First-principles data

Formula; Symmetry; System; Method; Remark; Result
rhombohedral LiNbS3; R3c; under biaxial strain of -1.5% in the (0001) plane; r2SCAN meta-GGA; -; "orientationally averaged effective hole mass (harmonic average) 0.744 m_0; energy relative to the unstrained structure 2.689 meV atom⁻¹; average in-plane stress (σxx + σyy)/2 (tensile > 0) -1.490 GPa"
BiSb3S6; -; sheet, +2% uniaxial strain in its plane, at right angles to a shortest lattice vector; DFT (PBE); -; "orientationally averaged effective hole mass (harmonic average) 5.186 m_0; energy relative to the unstrained structure 0.143 meV atom⁻¹; uniaxial membrane stress (negative in compression) 0.099 N/m"
tetragonal Li4Cl3Br; P4/mmm; -; PW91; -; orientationally averaged effective hole mass (harmonic average) 0.671 m_0
monoclinic Hf3SiO8; P2/m; under 10 GPa pressure; GLLB-SC; -; orientationally averaged effective hole mass (harmonic average) 2.230 m_0
tetragonal HgAl2S4; I-4; -; AM05; doubtful; orientationally averaged effective hole mass (harmonic average) 1.611 m_0
Sr2GaSbO6; Fm-3m; -; DFT (PBEsol); doubtful; orientationally averaged effective hole mass (harmonic average) 0.942 m_0
monoclinic In4GaAlN6; Cm; under uniaxial strain of -2.4% in the [100] direction; r2SCAN meta-GGA; -; "orientationally averaged effective hole mass (harmonic average) 0.308 m_0; energy relative to the unstrained structure 5.165 meV atom⁻¹; uniaxial stress (tension positive) -4.770 GPa"
orthorhombic BaPbHfZrO6; Pmmm; under uniaxial strain of -2% in the [010] direction; r2SCAN meta-GGA; doubtful; orientationally averaged effective hole mass (harmonic average) 0.572 m_0
tetragonal MgY2O4; I4/mmm; -; r2SCAN meta-GGA; doubtful; orientationally averaged effective hole mass (harmonic average) 1.261 m_0
trigonal Zr2GeSiO8; P3; under uniaxial strain of -1.5% in the [11-20] direction; DFT (PBEsol); -; "orientationally averaged effective hole mass (harmonic average) 2.165 m_0; energy relative to the unstrained structure 0.906 meV atom⁻¹; uniaxial stress (tension positive) -0.685 GPa"
monoclinic MgPb3ZnTe5; Cm; -; DFT (PBEsol); -; orientationally averaged effective hole mass (harmonic average) 0.246 m_0
W4S7Te; P3m1; -; DFT-LDA; doubtful: the gap is so narrow that the bands may be inverted; orientationally averaged effective hole mass (harmonic average) 0.929 m_0
Rb2PtC2; P-3m1; -; DFT (PBEsol); doubtful; orientationally averaged effective hole mass (harmonic average) 0.489 m_0
monoclinic NaMgGaO3; C2/c; -; DFT (PBEsol); -; orientationally averaged effective hole mass (harmonic average) 2.270 m_0
Zn5SSe3Te; Imm2; -; RPBE; doubtful; orientationally averaged effective hole mass (harmonic average) 0.568 m_0
cubic InAlP2; F-43m; -; DFT (PBEsol); -; orientationally averaged effective hole mass (harmonic average) 0.265 m_0
tetragonal YTaO4 (yttrium tantalate); P-4m2; -; DFT-LDA; -; orientationally averaged effective hole mass (harmonic average) 1.292 m_0
tetragonal BaSrHf2O6; P4/mmm; under biaxial strain of +2% in the (100) plane; DFT (PBE); doubtful; orientationally averaged effective hole mass (harmonic average) 1.201 m_0
MgPbSSe; R3m; -; r2SCAN+SOC; -; orientationally averaged effective hole mass (harmonic average) 0.297 m_0
tetragonal KCoO4; I41/a; -; DFT (PBE); doubtful; "orientationally averaged effective hole mass (harmonic average) 5.913 m_0; max. atomic spin moment ms 0.890 μ_B"
trigonal BeCd3S2Se2; P3m1; under biaxial strain of -0.5% in the (11-20) plane; PW91; -; orientationally averaged effective hole mass (harmonic average) 0.372 m_0
monoclinic YSc2In3N6; C2/m; under biaxial strain of +1.5% in the (010) plane; DFT (PBEsol); -; "orientationally averaged effective hole mass (harmonic average) 0.553 m_0; energy relative to the unstrained structure 6.097 meV atom⁻¹; average in-plane stress (σxx + σyy)/2 (tensile > 0) 5.567 GPa"
HfZrO4; R-3m; -; DFT (PBE); -; orientationally averaged effective hole mass (harmonic average) 0.718 m_0
trigonal GeSi3; P3m1; under biaxial strain of +1.5% in the (0001) plane; DFT-LDA; doubtful: the gap is so narrow that the bands may be inverted; orientationally averaged effective hole mass (harmonic average) 0.191 m_0